DFT results

We ran r²SCAN+rVV10 on the reaction B-O + H2 → B-H + H-O of one molecule with one B-O bond in borosilicate glass with four B to 15 Si (modelled as Si30B8O72) (at one 1.37 Å bond picked as typical, with the attacked B bonded to 3 O, and the leaving O to 1 B and 1 Si at an angle of 118° to the bond, in the product) (remark: the glass is a bond-switching model; the attacked bond doesn't fully break) and found that its distance from the attacked B to the leaving O is 1.69 Å, its distance from the attacked B to the molecule's attacking H is 1.18 Å, its distance from the molecule's attacking H to the transferred H is 2.27 Å and its distance from the leaving O to the transferred H is 0.98 Å.